DFT results

## ScInBiO2 [I4mm, #107]
MACE-MPA-0 (machine-learned potential) results
remark: without LO-TO splitting
top optical phonon: 534 cm-1